DFT results

ordered In0.25Al0.75Sb in Pmm2, no. 25 / PBE / calculated electronic band gap 0.72 eV
ordered Na0.5Li2.5P in P3m1, no. 156, -1% biaxial strain in the (0001) plane / HSE06@PBE / calculated electronic band gap 1.54 eV